Computed values

| Crystal | Case | Theory | Remark | Segregation energy from a substitutional site in bulk Mo (negative if bound) [eV] |
|---|---|---|---|---|
| arsenic at the Σ11 (332)[1-10] symmetric tilt boundary of body-centered cubic Mo | most open Mo substitutional site, solute coverage 1/0.93 nm⁻² | r2SCAN meta-GGA | this method missed its lab check | -0.52 |